Calculated properties

* cation-anion co-doped m-ZrO2 (P21/c), Nb on 3.12% of cation sites, N on 1.56% of anion sites, fully relaxed, single Zr31NbO63N SQS: r2SCAN+rVV10 (remark: not checked against measurements) bulk modulus (Voigt–Reuss–Hill average) 173 GPa, Hill shear modulus, GH 93 GPa
* titanium disilicide (TiSi2) [Fddd], Hf dissolved, rich limits from the elemental reference phases or the onset of spontaneous vacancy formation, neglecting secondary compound phases: PBEsol on r2SCAN geometries (remark: the same calculation in r2SCAN missed its lab check; this route is in doubt) equilibrium Ea for Ti-vacancy-assisted diffusion from the ground-state site, Ti-rich 8.08 eV, activation energy for Ti-vacancy-mediated diffusion at equilibrium under Si-rich conditions, referenced to the most stable site 6.08 eV
* amorphous multicomponent oxide with In, Ga and Zn cations in a mole ratio of 1:4:1, O atom (bonded to 2 Ga and 1 Zn; 3.47 Å from the defect) at an O vacancy holding one H (charge +1; as H on metal; the missing O was bonded to 3 Ga; nearest metals Ga at 1.8 Å, Ga at 2.0 Å, Ga at 2.2 Å, Ga at 3.1 Å and Zn at 3.1 Å): LAK on r2SCAN geometries (remark: such values missed their lab check; a learned potential made the glass) C_Q(¹⁷O) 5.09 MHz
* the gas-phase dissociation Mg(thd)⁺ → Mg + thd⁺ (rearranged), thd: 2,2,6,6-tetramethyl-3,5-heptanedionato: ωB97M-V//ωB97X-D3(BJ) (remark: not checked against measurements) 0 K dissociation energy 3.47 eV
* rock-salt TiN [Fm-3m], P on N's site next to a vacancy of N, in the lowest form on its migration path: DFT-r2SCAN (remark: a rival form or path lies close; not checked against measurements) relaxation volume ΔV_rel 11.3 Å³
* the reaction cyclo[CCHCHCHCH]* → cyclo[CCHCCHCH]* + H* on N-terminated ε-TaN(10-11): harmonic transition-state theory on rev-vdW-DF2 (remark: this method missed its lab check on barriers) log₁₀ of the forward rate constant kf (s⁻¹) at 200 °C -2.9, log₁₀ of the forward rate constant kf (s⁻¹) at 300 °C -0.2, log₁₀ of the forward rate constant kf (s⁻¹) at 400 °C 1.7, log10(k_rev/s⁻¹) at 300 °C, per site at unit coverages 0.6
* removal of NH3 from gaseous TiCl(NH3) to leave TiCl: r2SCAN-D4//ωB97X-D3(BJ) (remark: not checked against measurements; a ground state's spin is unsure) ΔE_diss(0 K) 1.13 eV
* pristine RuAl (110) facet, Cl atom (bonded to Al and 2 Ru of the surface) of reacted WOCl4 (split into Cl3OW (on Al and Ru) and Cl (on Al and Ru)), at a coverage of 1.00/nm²: r2SCAN ΔSCF on r2SCAN+rVV10 geometries (remark: not checked against measurements; other products may be lower) chemical shift of the chlorine 2p3/2 binding energy relative to chlorine bonded to tungsten in WOCl4 vapour, corrected by adding the work function of the adsorbate-free surface -2.64 eV, initial-state component of the Cl 2p3/2 binding energy shift with respect to Cl bound to W in gaseous WOCl4, vacuum-referenced by adding the adsorbate-free surface's work function -0.02 eV, Cl 2p3/2 final-state shift (screening part only) vs. W-bonded Cl in WOCl4(g), after adding the adsorbate-free surface work function -2.62 eV
* cyclo[CCCH(O)CHCHCH]* on Rh(211): optB88-vdW//rev-vdW-DF2 (remark: the same calculation in rev-vdW-DF2 missed its lab check) formation energy w.r.t. H2O(g) + CH4(g) + H2(g) 6.20 eV
* β-silicon nitride [P63/m], Ge_Si–H_i center, charge 0, spin 1/2, about Cs symmetry, nucleus: N with 3 Si at 1.75 to 1.77 Å, 2.47 Å from the atom with the most spin: DD-PBE0 on HSE06 geometries (remark: this charge is never the stable one) isotropic part of the nitrogen-14 hyperfine tensor 7.97 MHz, b(¹⁴N) in A∥ = a + 2b 4.34 MHz, ¹⁴N NQCC -1.68 MHz, Voronoi atomic spin population ρ 0.080 electrons
* methyl-functionalized amorphous SiO2 (model of SiOCH) with 2.8 Si-CH3/nm² and 1.4 OH/nm², reaction O-H* + RuCpEt(CO)2 → O-RuEt(CO)2* + CpH (RuCpEt(CO)2 = dicarbonyl(cyclopentadienyl)(ethyl)ruthenium) at a full inhibitor layer of (dimethylamino)trimethylsilane (bound by SiMe3(NMe2) + H* → SiC3H9* + C2H7N; 0.7 per nm²), A = 1.45 nm², P = 10 Pa: transition-state theory on rev-vdW-DF2//r2SCAN+rVV10 (remark: not checked against measurements; one patch of a glass that a learned potential made; the slab may have a lower form; with estimated vibrations) log₁₀ of the net reaction rate per surface site (s⁻¹) at 150 °C, side reactions ignored -15.0, log₁₀ of the net reaction rate per surface site (s⁻¹) at 250 °C, side reactions ignored -12.0, log₁₀ of the net reaction rate per surface site (s⁻¹) at 350 °C, side reactions ignored -10.3
* tantalum metal (Ta) [Im-3m], compressed along the [100] axis, cell otherwise free to relax: DFT-r2SCAN lateral strain ε_lat normal to the plane containing the load axis and [010] at 6.2% longitudinal compressive strain 2.9 %, lateral strain ε_lat normal to the plane containing the load axis and [010] at 6.5% longitudinal compressive strain 3.0 %, lateral strain ε_lat normal to the plane containing the load axis and [010] at 7% longitudinal compressive strain 3.4 %, lateral strain ε_lat normal to the plane containing the load axis and [010] at 8% longitudinal compressive strain 3.9 %, lateral strain ε_lat normal to the plane containing the load axis and [010] at 10% longitudinal compressive strain 5.1 %